DFT results

| formula | space group | case | method | result |
|---|---|---|---|---|
| tetragonal barium titanium tantalum oxide (Ba<sub>2</sub>TiTaO<sub>6</sub>) | P4/mmm, No. 123 | at 12 gigapascals | DFT (PBEsol) | density of states within about 0.2 eV of the Fermi energy 0.186 states/eV per atom |
| elpasolite K2LiFeF6 | Fm-3m | - | PBE+U | lattice parameter a 8.144 Å |
| triclinic ordered Cd<sub>0.25</sub>Zn<sub>0.75</sub>O | P1, No. 1 | ordering with P1 symmetry, 42% of pairs unlike | WC | E<sub>f</sub> -1.41 eV atom⁻¹ |
| trigonal Zn<sub>6</sub>SSe<sub>5</sub> | P3m1, No. 156 | - | PET-OMat-S (machine-learned potential) | Voigt–Reuss–Hill shear modulus 27.46 GPa; modulus of elasticity (Hill average) 70.93 GPa; c<sub>11</sub> 94.87 GPa; c<sub>12</sub> 41.36 GPa; c<sub>13</sub> 31.44 GPa; c<sub>33</sub> 111.9 GPa |